According to r2SCAN-L, the W_{Ta} defect in Co2 Ta1 (Fd-3m) (1 in every 8 substituted) has a density of states within about 0.4 eV of the Fermi level of 1.380 states/eV per atom, a spin polarisation near the Fermi level of -14.40 % and a largest spin moment on one atom of 0.380 μB.
At the r²SCAN level, the Y_{Sc} defect in Cu1 In1 Sc1 (P6_3/mmc) (1 in every 12 substituted) shows a substitution energy of -0.04 eV.
According to r²SCAN, the Ga_{Ta}^{×} defect in Ga2 Mn1 Ta1 (P4/mmm) (supercell of 32 atoms) (remark: doubtful) has a net spin moment of the cell of 26.07 μB.
According to HSE06+D3, a freestanding sheet of silicon monotelluride (SiTe) (Cmc2_1) (3 layers thick) has a calculated smallest direct gap of 1.133 eV.
At the HSE06 level, the V_{Ta}^{×} defect (next to 5 As, 3 P and 3 Ta) in As4 Mo1 P4 Ta3 (Cm) (36-site supercell, all Δμ = 0 relative to the elemental phases) (remark: doubtful: it includes the strain energy of another functional's geometry) shows a formation energy of 5.27 eV.
At the HSE06 level, Cu1 Rb2 S4 Ta1 (Fddd) shows a calculated smallest direct gap of 3.587 eV.
At the HSE06 level, the W_{Ta} defect in Mo1 Ta2 Ti1 (Immm) (1 in every 18 substituted) (remark: doubtful: it includes the strain energy of another functional's geometry) shows a substitution energy of -0.05 eV.
According to PBEsol, B2 PdIn has a density of states within about 0.4 eV of the Fermi level of 0.342 states/eV per atom.
At the LDA level, the (100) surface of Bi2 Ga1 (I4/mmm) (9.3 Å thick) (remark: doubtful: it includes the strain energy of another functional's geometry) shows a surface energy of 0.46 J/m².
At the PBEsol level, Cu1 Ga1 Rh1 Ta1 (F-43m) (remark: doubtful: the gap is so narrow that the bands may be crossed or inverted) shows a calculated band gap of 0.05 eV.
At the PBEsol level, the H_{i}^{×} defect in Co1 P1 Sc1 (Pnma) (24-site supercell, all Δμ = 0 relative to the elemental phases) shows a formation energy of 0.05 eV.
When FeSn (hexagonal, P6/mmm) is measured, the ordered moment is 1.5 μB (for Fe, neutron diffraction). At the optB86b-vdW level, FeSn (Cmmm) shows a density of states within about 0.4 eV of the Fermi level of 0.956 states/eV per atom, a spin polarisation near the Fermi level of -39.48 % and a largest spin moment on one atom of 1.722 μB.
According to r²SCAN, the (11-20) surface of Cu1 F6 Mg1 Na1 (P312) (10.3 Å thick) (remark: doubtful: the run may have ended in a false, metastable or unconverged electronic or spin state) has a largest spin moment on one atom of 1.226 μB.
According to r²SCAN, a vanadium-for-titanium substitution (site 1 of 2) in C2 O1 Ti3 (C2/m) (1 in every 18 substituted) has a density of states within about 0.4 eV of the Fermi level of 0.339 states/eV per atom.
According to vdW-DF2, the (110) surface of Fe1 Ru2 Ta1 (Fm-3m) (6.5 Å thick) has a surface energy of 2.03 J/m².
According to r²SCAN, a neutral Ni vacancy in Ta2Pd9Ni (P4/mmm) (48-atom cell, from the pure elements) has a formation energy of 0.42 eV.